Simulation summary

mBEEF gives tetragonal Pd4P [I4_1/a] a theoretical band gap of 0.00 eV.
HSE06 gives a Zr-for-Ti substitution in orthorhombic Ti2Zn5Sn [Pbam] (1/8 substitution) a density of states within about 0.4 eV of the Fermi level of 0.331 states/eV per atom.
MS-B86bl gives a neutral In-on-Pd antisite in Pd3In [P63/mmc] (24-atom cell, Pd-rich) (remark: doubtful: it includes the strain energy of another functional's geometry) a defect formation energy of 0.75 eV.
PBEsol predicts that Cd substituting for Zn in Mg3Zn2 [C2/m] (1 in 12) has a density of states within about 0.4 eV of the Fermi level of 0.309 states/eV per atom.